Computed values

Task: estimate the DFT-PBEsol result for the band of the Si-N stretch of NH2 bonded to Si (mixed with the motion of the slab's own bonds; one mode per cell) at the reacting site after the step NH3(g) → NH2* + H* (at the two atoms of one dimer (bare Si and bare Si)) on bare Si(001)-2×1 (2.4 nm² supercell) (remark: not checked against measurements; the product may have lower forms).
Answer: surface-normal component of the infrared intensity per cell 13 km/mol

Task: estimate the rev-vdW-DF2 result for the band of the Si-O stretch of OH bonded to Si (mixed with the motion of the slab's own bonds; the 2nd highest in wavenumber of 3 such; one mode per cell) at the reacting site after the step O-H* + Si(nPr)(OMe)3 → O-Si(nPr)(OMe)2* + MeOH on α-cristobalite SiO2(101) with 4.9 single silanols per nm² (1.6 nm² cell) (remark: not checked against measurements; the product may have lower forms).
Answer: surface-normal component of the infrared intensity per cell 52 km/mol